First-principles data

At the DFT-PBEsol level, a (001) slab of TiSi2 (thickness ≈ 7 Å, Sn substituted for the outermost Si) shows a mean distance to the nearest neighbour of 2.572 Å, a height between the outermost atoms of 6.407 Å and a distance from a replaced site to the nearest atom of the rest of the film of 2.759 Å.
At the DFT (r2SCAN) level, RuB2(1 0 0) surface (Pmmn) (4.3 Å thin film) shows a mean distance to the nearest neighbour of 1.864 Å, a distance between the film's outermost nuclei of 2.689 Å and a shortest distance between two atoms of 1.711 Å.
According to PBE+D3(BJ), a 2D sheet of ordered W0.8Mo0.2S2 (Cm) (2 ML) has a mean distance to the nearest neighbour of 2.406 Å, a height between the outermost atoms of 9.208 Å and a mean spacing of the layers of 6.054 Å.
At the DFT-PBE level, the (11-20) surface of In2Al5 (R-3m) (4.6 Å film) shows a mean distance to the nearest neighbour of 2.870 Å, a distance between the film's outermost nuclei of 3.663 Å and a shortest distance between two atoms of 2.744 Å.
According to DFT-PBE, orthorhombic perovskite LaInO3(0 0 1) surface (5.8 Å thin film) has a mean distance to the nearest neighbour of 2.145 Å, a distance between the film's outermost nuclei of 4.607 Å and a shortest distance between two atoms of 2.046 Å.
According to r²SCAN+D3(BJ), a 2D sheet of W3S3TeSe2 (Cm) (2 ML) has a mean distance to the nearest neighbour of 2.474 Å, a height between the outermost atoms of 10.03 Å and a mean spacing of the layers of 6.580 Å.
At the DFT-PBEsol level, AlSb(1 1 0) surface (4.4 Å thin film) shows a mean distance to the nearest neighbour of 2.621 Å, a distance between the film's outermost nuclei of 2.751 Å and a shortest distance between two atoms of 2.621 Å.
According to DFT (r2SCAN), the (010) surface of TiGeO4 (Cmmm) (6.4 Å film) has a mean distance to the nearest neighbour of 1.844 Å, a distance between the film's outermost nuclei of 5.939 Å and a shortest distance between two atoms of 1.787 Å.
According to DFT-PBEsol, ordered In0.8Al0.2P(11-20) surface (R3m) (8.2 Å thin film) has a mean distance to the nearest neighbour of 2.468 Å, a distance between the film's outermost nuclei of 6.790 Å and a shortest distance between two atoms of 2.327 Å.
According to DFT-PBEsol, the (100) surface of MoP2 (C2/m) (14.7 Å film) has a mean distance to the nearest neighbour of 2.394 Å, a distance between the film's outermost nuclei of 12.97 Å and a shortest distance between two atoms of 2.210 Å.
According to DFT-PBE, ordered Hf0.5Zr0.5N(11-20) surface (P-6m2) (6.3 Å thin film) has a mean distance to the nearest neighbour of 2.137 Å, a distance between the film's outermost nuclei of 4.743 Å and a shortest distance between two atoms of 2.067 Å.
According to DFT-PBEsol, Al2B2As3Sb(0 1 0) surface (Cm) (9.3 Å thin film) has a mean distance to the nearest neighbour of 2.193 Å, a distance between the film's outermost nuclei of 8.323 Å and a shortest distance between two atoms of 2.020 Å.
According to DFT (r2SCAN), L12 CeAl3(1 1 1) surface (9.9 Å thin film) has a mean distance to the nearest neighbour of 2.880 Å, a distance between the film's outermost nuclei of 7.614 Å and a shortest distance between two atoms of 2.757 Å.
At the DFT-PBEsol level, the (110) surface of NiAg (Pm-3m) (4.2 Å film) shows a mean distance to the nearest neighbour of 2.531 Å, a distance between the film's outermost nuclei of 2.847 Å and a shortest distance between two atoms of 2.497 Å.
At the DFT-PBE level, Ta2V3Si(10-10) surface (P6_3/mmc) (12.8 Å thin film) shows a mean distance to the nearest neighbour of 2.555 Å, a distance between the film's outermost nuclei of 11.64 Å and a shortest distance between two atoms of 2.151 Å.
According to DFT-PBE, the (100) surface of WTiO4 (I-4m2) (7.9 Å film) has a mean distance to the nearest neighbour of 1.901 Å, a distance between the film's outermost nuclei of 6.855 Å and a shortest distance between two atoms of 1.797 Å.
At the DFT-PBE level, a (100) slab of CoFe (thickness ≈ 8 Å, Ru substituted for the outermost Fe) shows a mean distance to the nearest neighbour of 2.423 Å, a height between the outermost atoms of 7.188 Å and a distance from a replaced site to the nearest atom of the rest of the film of 2.461 Å.
At the DFT-PBE level, RhPtO4(0 1 0) surface (Cmmm) (6.5 Å thin film) shows a mean distance to the nearest neighbour of 1.979 Å, a distance between the film's outermost nuclei of 5.803 Å and a shortest distance between two atoms of 1.938 Å.
According to DFT-PBEsol, the (100) surface of InBi (P4/nmm) (14.7 Å film) has a mean distance to the nearest neighbour of 3.077 Å, a distance between the film's outermost nuclei of 12.01 Å and a shortest distance between two atoms of 3.040 Å.
At the DFT-PBE level, CuZnS2(11-20) surface (P3m1) (9.4 Å thin film) shows a mean distance to the nearest neighbour of 2.250 Å, a distance between the film's outermost nuclei of 8.004 Å and a shortest distance between two atoms of 2.162 Å.
At the DFT-PBE level, the (110) surface of ZnSnSb2 (I-42d) (6.8 Å film) shows a mean distance to the nearest neighbour of 2.719 Å, a distance between the film's outermost nuclei of 5.049 Å and a shortest distance between two atoms of 2.662 Å.
According to DFT-PBE, the (110) surface of rock-salt BaS (Fm-3m) (6.8 Å film) has a mean distance to the nearest neighbour of 3.145 Å, a distance between the film's outermost nuclei of 4.378 Å and a shortest distance between two atoms of 3.130 Å.
At the DFT-PBEsol level, rutile HfO2(0 0 1) surface (P4_2/mnm) (4.8 Å thin film) shows a mean distance to the nearest neighbour of 1.989 Å, a distance between the film's outermost nuclei of 3.073 Å and a shortest distance between two atoms of 1.969 Å.
At the PBE+D3(BJ) level, a sheet of Ga2Te2ClI (P2/m) (3 layers) shows a mean distance to the nearest neighbour of 2.483 Å, a height between the outermost atoms of 21.06 Å and a mean spacing of the layers of 7.738 Å.